According to HSE06, a (0001)-oriented surface of hexagonal-diamond Ge (H-capped slab of thickness 13.4 Å) has a calculated lowest direct bandgap of 0.617 eV.

According to PBEsol, Pt substituting for Ag in Y2CoAgSb2 (R3m) (1 in 4) has a unit-cell edge length a of 4.541 Å, a unit-cell parameter c of 22.33 Å, a mean dopant-site bond length (CN = 8) of 2.822 Å and a volumetric strain based on volume per atom of -0.394 %.